Zn at the Σ3 (111)[1-10] symmetric tilt grain boundary (coherent twin) in fcc Rh (substituting for Rh, 1.33 solute atoms per nm²) was studied in LAK + Landauer transport (remark: the same calculation in r2SCAN missed its lab check on pure metals' clean boundaries; may not be converged), where its solute-induced increase in specific grain boundary resistance equals 0.0744 fΩ m², its area-specific resistance equals 0.142 fΩ m², its electron reflection coefficient R (mean) equals 24.1 % and its areal Landauer conductance equals 1.700 ×10¹⁵ S/m².